In₀.₁₈Ge₀.₄₄Te₀.₃₈ glass | r2SCAN+rVV10 (remark: a learned potential made the glass) | mass density: 5.719 g/cm^3 | tensile modulus: 40.4 GPa | mean coordination number: 3.44 | average nearest-neighbor bond length: 2.718 angstrom | formation energy per atom (E_form): -0.0308 eV per atom
Ga₀.₁₁Ge₀.₂₆Te₀.₆₃ glass | r2SCAN+rVV10 (remark: a learned potential made the glass) | mass density: 5.402 g/cm^3 | tensile modulus: 24.5 GPa | mean coordination number: 2.87 | average nearest-neighbor bond length: 2.677 angstrom | formation energy per atom (E_form): -0.0420 eV per atom
silicon-nitrogen-hydrogen glass (72 at.% Si, 5 at.% N and 23 at.% H, mass density 2.195 g cm⁻³) | r2SCAN+rVV10 (remark: a learned potential made the glass) | tensile modulus: 89.8 GPa | mean coordination number: 3.94 | average nearest-neighbor bond length: 2.279 angstrom | formation energy per atom (E_form): 0.133 eV per atom | scalar pressure: 2.6 GPa
Hf₀.₆₆Y₀.₂₁Si₀.₁₃O₁.₉ glass | r2SCAN with HSE06's shift (remark: a learned potential made the glass) | theoretical optical band gap Eg from the Tauc plot: 5.63 eV | refractive index (633 nm): 1.998
Sn₀.₃₈Al₀.₃₄Zn₀.₂₈O₁.₅₅ glass | r2SCAN with HSE06's shift (remark: a learned potential made the glass) | refractive index (633 nm): 1.923
Ge₀.₁₁₅As₀.₂₄Sb₀.₁Te₀.₅₄₅ glass | r2SCAN+D3 (remark: a learned potential made the glass) | theoretical gap without tail states: 0.99 eV
amorphous Si50Ca26Y24 oxynitride with 47% N | r2SCAN+rVV10 (remark: a learned potential made the glass) | mass density: 3.544 g/cm^3 | tensile modulus: 119 GPa | average cation coordination number: 4.98 | average nearest-neighbor bond length: 2.109 angstrom | formation energy per atom (E_form): -2.39 eV per atom
amorphous Hf52Ti27Al11La10 oxide | r2SCAN+rVV10 (remark: a learned potential made the glass) | mass density: 7.019 g/cm^3 | tensile modulus: 121 GPa | average cation coordination number: 5.98 | average nearest-neighbor bond length: 2.086 angstrom | formation energy per atom (E_form): -3.58 eV per atom
Ta₀.₈₈Sc₀.₁₂O₂.₃₈ glass | r2SCAN with HSE06's shift (remark: a learned potential made the glass) | theoretical optical band gap Eg from the Tauc plot: 4.71 eV | refractive index (633 nm): 2.092
hafnium aluminum oxynitride glass (Al/(Hf+Al) = 0.11, N/(N+O) = 0.25) | r2SCAN meta-GGA (remark: a learned potential made the glass) | static relative permittivity εr: 22.3
silicon-hydrogen glass (58 at.% Si and 42 at.% H, mass density 2.090 g cm⁻³) | r2SCAN with HSE06's shift (remark: a learned potential made the glass; this method failed a lab check: refractive index) | refractive index (633 nm): 3.422
Fe₀.₇₁B₀.₂₉ glass | r2SCAN meta-GGA (remark: a learned potential made the glass) | mass density: 7.178 g/cm^3 | mean coordination number: 12.0 | average nearest-neighbor bond length: 2.415 angstrom | formation energy per atom (E_form): -0.0230 eV per atom